Computed values

| Compound | Space group | Case | Theory | Remark | Formation enthalpy [eV] |
|---|---|---|---|---|---|
| AlPSiS | - | neutral sulfur on the phosphorus site (SP) in a sheet, 48-atom cell, from the pure elements | DFT-HSE06 | doubtful: it includes the strain energy of another functional's geometry | 0.7 |
| tetragonal La2Pt4SnSi3 | P-4m2, #115 | neutral lanthanum on the platinum site (LaPt) (site 1 of 3), 30-atom cell, from the pure elements | OFR2 | doubtful: it includes the strain energy of another functional's geometry | 2.5 |
| hexagonal Co5Si3 | P63/mcm, #193 | neutral vacant silicon site (VSi), 32-atom cell, Co-rich | DFT-HSE06 | doubtful: it includes the strain energy of another functional's geometry | -0.5 |
| tetragonal Ca4BiTe2I | I4/mmm, #139 | neutral lithium interstitial (Li(i)), 32-atom cell, from the pure elements | MS-B86bl | doubtful: it includes the strain energy of another functional's geometry | 0.9 |
| monoclinic Ga2Te5 (digallium pentatelluride) | C2/m, #12 | neutral vacant tellurium site (VTe) (4-fold site), 35-atom cell, Te-rich | BEEF-vdW | doubtful: it includes the strain energy of another functional's geometry | 1.1 |
| Mg2Pd9In | P4/mmm | neutral Mg-on-Pd antisite (site 3 of 4), 24-atom cell, from the pure elements | DFT-HSE06 | doubtful: it includes the strain energy of another functional's geometry | -1.2 |
| MgCdZn2Se4 | P3m1 | neutral Mg-on-Cd antisite, 32-atom cell, from the pure elements | DFT-r2SCAN | - | -1.5 |
| tetragonal YAuGa6 | P4/mmm, #123 | neutral yttrium on the gallium site (YGa) (next to 5 Ga), 32-atom cell, from the pure elements | DFT-r2SCAN | - | 0.4 |
| orthorhombic YbCuPbSe3 | Cmcm, #63 | neutral hydrogen interstitial (H(i)), 36-atom cell, from the pure elements | MS-B86bl | doubtful: it includes the strain energy of another functional's geometry | 0.0 |
| tetragonal Zr4PtCu | P4/mmm, #123 | neutral platinum on the zirconium site (PtZr) (14-fold site), 24-atom cell, from the pure elements | DFT-HSE06 | doubtful: it includes the strain energy of another functional's geometry | -0.2 |
| tetragonal Sr2Rh4AgSn3 | P-4m2, #115 | neutral vacant rhodium site (VRh) (site 1 of 3), 30-atom cell, from the pure elements | DFT-HSE06 | doubtful: it includes the strain energy of another functional's geometry | 1.8 |
| cubic ZrNbW4 | F-43m, #216 | neutral vacant zirconium site (VZr), 24-atom cell, from the pure elements | MS-PBEl | - | 5.7 |
| rhombohedral Mg2CrMn3S8 | R-3m, #166 | neutral vacant manganese site (VMn), 28-atom cell, from the pure elements | DFT-HSE06 | doubtful: it includes the strain energy of another functional's geometry | 1.5 |
| orthorhombic Nb2Rh3Ni3 | Pmmm, #47 | neutral nickel on the rhodium site (NiRh) (site 1 of 3), 32-atom cell, from the pure elements | SevenNet-0 (machine-learned potential) | - | 0.4 |
| orthorhombic In2AlP3 | C2221, #20 | neutral vacant phosphorus site (VP) (next to 2 Al and 2 In), 24-atom cell, from the pure elements | DFT (LDA) | doubtful: it includes the strain energy of another functional's geometry | 3.3 |
| trigonal ordered InP0.5Sb0.5 | P3m1, #156 | neutral vacant antimony site (VSb) (site 1 of 3), 36-atom cell, from the pure elements | DFT-r2SCAN | doubtful: it includes the strain energy of another functional's geometry | 2.3 |
| trigonal Sn3GeS3Se5 | P3m1, #156 | neutral tin on the sulfur site (SnS) (site 1 of 3), 48-atom cell, from the pure elements | DFT (LDA) | doubtful: it includes the strain energy of another functional's geometry | -0.5 |
| tetragonal Ba2Zn3In4Sn | P-4m2, #115 | neutral zinc on the indium site (ZnIn) (site 2 of 3), 30-atom cell, from the pure elements | optPBE-vdW | doubtful: it includes the strain energy of another functional's geometry | 0.2 |
| monoclinic WMo3Se6Te2 | Pm, #6 | neutral tungsten on the tellurium site (WTe) (next to 2 Mo and 1 W), 24-atom cell, from the pure elements | PET-OMAD-S (machine-learned potential) | doubtful: it includes the strain energy of another functional's geometry | 4.8 |
| tetragonal Sr2Au4Zn3Ga | P-4m2, #115 | neutral gallium on the gold site (GaAu) (site 2 of 3), 30-atom cell, from the pure elements | DFT-r2SCAN | - | 0.5 |
| monoclinic ordered Cd0.8Zn0.2Te | Cm, #8 | neutral vacant cadmium site (VCd) (site 4 of 4), 30-atom cell, from the pure elements | r²SCAN+D3(BJ) | doubtful | 2.8 |
| trigonal Mg3Y3IrPt2 | P31m, #157 | neutral vacant platinum site (VPt), 27-atom cell, from the pure elements | DFT-HSE06 | doubtful: it includes the strain energy of another functional's geometry | 3.1 |
| tetragonal Ba3MgAg2 | P4/mmm, #123 | neutral vacant silver site (VAg), 24-atom cell, from the pure elements | PBEsol+D3(BJ) | doubtful: it includes the strain energy of another functional's geometry | 0.5 |
| rhombohedral SrAsH | R3m, #160 | neutral oxygen interstitial (O(i)), 48-atom cell, from the pure elements | DFT-PBEsol | - | -2.3 |
| tetragonal HfPd14Al | P4/mmm, #123 | neutral vacant palladium site (VPd) (site 2 of 5), 32-atom cell, from the pure elements | DFT-PBEsol | - | 1.3 |
| trigonal Zr2O | P-3m1, #164 | neutral oxygen interstitial (O(i)), 27-atom cell, O-rich | DFT-HSE06 | doubtful: it includes the strain energy of another functional's geometry | -5.4 |
| La2Au4AgGe3 | P-4m2 | neutral Ge-on-Au antisite (site 2 of 3), 30-atom cell, from the pure elements | DFT-r2SCAN | - | 0.9 |
| triclinic TaW3S5Se3 | P1, #1 | neutral vacant selenium site (VSe) (site 1 of 3), 24-atom cell, from the pure elements | PET-OMat-S (machine-learned potential) | doubtful: it includes the strain energy of another functional's geometry | 3.0 |
| monoclinic In6SSe8 | Cm, #8 | neutral vacant selenium site (VSe) (site 3 of 8), 45-atom cell, from the pure elements | HSE06+D3(BJ) | doubtful: it includes the strain energy of another functional's geometry | 1.7 |
| cubic Nb15In | Pm-3m, #221 | neutral vacant niobium site (VNb) (site 4 of 4), 32-atom cell, In-rich | N12 | doubtful: it includes the strain energy of another functional's geometry | 2.9 |
| orthorhombic V13Pd3 | Amm2, #38 | neutral palladium on the vanadium site (Pd(V)) (site 2 of 7), 32-atom cell, Pd-rich | DFT-HSE06 | doubtful: it includes the strain energy of another functional's geometry | -0.9 |
| tetragonal CaAgAl6 | P4/mmm, #123 | neutral vacant aluminum site (VAl) (4-fold site), 32-atom cell, from the pure elements | DFT-PBEsol | - | 1.0 |